Compound, Symmetry, Case, Theory, Theoretical Eg (direct) [eV]
ordered In0.75Ga0.25P0.5As0.5, "Amm2, no. 38", under +1.12% shear between [100] and [010], DFT-r2SCAN, 0.441